Calculated properties

According to vdW-DF-cx, tetragonal Ca₄Bi₂O (#139) has a lowest optical phonon at the zone centre (negative if imaginary) of 60.64 cm⁻¹.
According to HISS, LaCuS2 (P3m1) (+0.75% shear strain between [0001] and [1-100]) has a lowest optical phonon at the zone centre (negative if imaginary) of 29.04 cm⁻¹.
At the PET-MAD-S 1.6 (machine-learned potential) level, AlB3As4 (R3m) (at 20 GPa) shows a volume of 13.7 Å³ per atom.
According to GGA-PBEsol, cristobalite-type PNO (#24) (-2% isotropic strain within the (010) plane) has an energy relative to the unstrained cell of 5.948 meV/atom and a mean in-plane stress, positive in tension of -3.690 GPa.
At the rev-vdW-DF2 level, hexagonal WMoTiC₃ (#174) shows a density of states within about 0.2 eV of the Fermi level of 0.725 states/eV per atom.
According to PET-OMAD-S (machine-learned potential), rhombohedral Sr₂AuP (#166) has a formation energy of -0.83 eV per atom.
At the GGA-PBEsol level, MnP-type platinum monosilicide (uniaxially strained by +2% along [001], zero transverse strain) shows a density of states within about 0.2 eV of the Fermi level of 0.250 states/eV per atom, an energy relative to the unstrained cell of 5.618 meV/atom and a uniaxial stress, positive in tension of 5.733 GPa.
At the HSE level, cubic La₂PtPd (#225) (remark: doubtful: it includes the strain energy of another functional's geometry) shows a formation energy of -1.05 eV per atom.
According to r²SCAN, monoclinic La₂HfZrO₇ (#8) has a calculated smallest direct gap of 4.725 eV.
According to HSE06+D3(BJ), rhombohedral HfSn₂S₆ (#148) has a calculated smallest direct gap of 1.868 eV, a hole mass (harmonic mean over directions) of 0.554 m_e, a shear modulus (Hill average) of 25.37 GPa, a Young's modulus (Hill average) of 63.33 GPa, an elastic constant C11 of 133.2 GPa and an elastic constant C12 of 39.06 GPa.
According to r²SCAN, tetragonal Pd₂CuIn (#123) has a volume of 15.3 Å³ per atom.
At the HSE level, trigonal SrMn₂F₆ (#162) shows a formation energy of -3.28 eV per atom.